First-principles data

cubic BaSiF6 in Fm-3m, (001)-plane biaxial strain: +3% / r²SCAN / energy relative to the unstrained cell 12.31 meV/atom / mean in-plane stress, positive in tension 2.998 GPa
orthorhombic IrRuO4 in Cmmm, superlattice with 1/1 periodicity / r²SCAN / mean distance from Ir to its 6 nearest neighbours 1.978 Å